First-principles data

Compound  Symmetry  System  Method  Volume per atom [Å3/atom]
K₂CdSnS₄  I-42m, #121  at 6 GPa  r2SCAN meta-GGA  22.0